Computed values

r2SCAN meta-GGA run on ThSc2Fe9 intermetallic in R-3m, (02-21)-oriented surface finished: E_surf = 1.96 J m-2
r²SCAN+rVV10 run on In5Se8 (indium selenide) in F-43m, (1 0 0)-oriented surface finished: E_surf = 0.24 J m-2
r²SCAN+rVV10 run on In2ZnGeN4 (1 0 2) in I-42m finished: E_surf = 1.88 J m-2
r2SCAN meta-GGA run on InB15As8P8 (2 2 -1) in C2 (remark: may be polar) finished: E_surf = 1.36 J m-2
r2SCAN meta-GGA run on Hf3IrCu2 in P-3m1, (11-20) surface finished: E_surf = 1.86 J m-2
r2SCAN meta-GGA run on D88 Zr5Si3 (10-10) finished: E_surf = 2.16 J m-2
r2SCAN meta-GGA run on Tl3V5O14 (thallium vanadium oxide) in P31m, (10-10)-oriented surface finished: E_surf = 0.47 J m-2
GGA-PBEsol run on Sc5Si3 (scandium silicide) in P6_3/mcm, (0001)-oriented surface finished: E_surf = 1.51 J m-2